Formula  Symmetry  System  Method  E_surf [J/m2]
thallium(I) hexafluoroarsenate (11-20)  R-3  7.6 Å film  HSE06  0.1